Within r2SCAN, an O atom (bonded to 1 In and 3 Zn; 2.92 Å from the defect) at an O vacancy holding one H (charge +1; as H on metal; the missing O was bonded to 4 Zn; nearest metals Zn at 1.9 Å, Zn at 2.0 Å, Zn at 2.1 Å, Zn at 2.1 Å and Zn at 3.5 Å) in a-InZnO (In:Zn = 1:5) (remark: such values missed their lab check; a learned potential made the glass) is found to have a C_Q(¹⁷O) of 2.84 MHz and an EFG asymmetry parameter η of 0.11. Within rev-vdW-DF2, the band of the O-H stretch of hydrogen-bonded OH bonded to Si (the higher in wavenumber of 2 such; one mode per cell) at the reacting site before the step O-H* + O-MoCl4* → (O)2MoCl3* + HCl (earlier: MoCl5 binds at O-H and loses Cl as HCl) on a-SiO2 with 4.1 surface OH sites per nm² (slab model with a cell area of 1.5 nm²) (remark: not checked against measurements; one small patch, and a learned potential made the glass) is found to have an integrated IR absorption intensity per cell, polarised along the surface normal of 4.7 km/mol. Within optB88-vdW//rev-vdW-DF2, Ta(CH3O)4(NH3)* → Ta(CH3O)4(NH2)* + H* on the N-terminated ε-TaN(10-11) surface (remark: this method puts whole depositions too far uphill; a bond is so stretched that an adsorbate may be little more than its pieces) is found to have a reaction energy with each species adsorbed separately of -0.89 eV. Within HISS, platinum substituting for aluminum in α-aluminium oxide (spin magnetic moments of 1 and 0 μB in charge states +2 and +1, respectively) (remark: such values missed their lab check) is found to have an energy released on relaxing charge state +2 from the equilibrium geometry of charge state +1 to its own of 0.98 eV, a Huang–Rhys factor on the q = +2 potential energy surface, starting from the q = +1 structure of 14, a ħΩ (charge +2, +2/+1 configuration coordinate) of 59 meV, an energy released on relaxing charge state +1 from the equilibrium geometry of charge state +2 to its own of 1.20 eV, a Huang–Rhys factor on the q = +1 potential energy surface, starting from the q = +2 structure of 16 and a ħΩ (charge +1, +2/+1 configuration coordinate) of 66 meV.